Simulation summary

crystal  symmetry  case  functional  result
CoNiSi<sub>4</sub>  R-3m  Sn-on-Si substitution (Sn<sub>Si</sub>) (10-fold site), 1 out of 16  RPBE  DOS near E<sub>F</sub> (about ±0.4 eV) 0.222 states/eV per atom
Al<sub>2</sub>GaN<sub>3</sub>  Cm  -  PBE  average volume per atom 11.0 Å^3/atom
Al<sub>4</sub>AsP<sub>3</sub>  Pm  -  PET-OMAD-S (machine-learned potential)  average volume per atom 21.7 Å^3/atom
B20 AlPt (110) surface  -  t<sub>film</sub> = 3.4 Å  PBEsol  mean distance to the closest neighbouring atom 2.451 Å; geometric slab thickness excluding atomic radii 2.921 Å; smallest interatomic separation 2.409 Å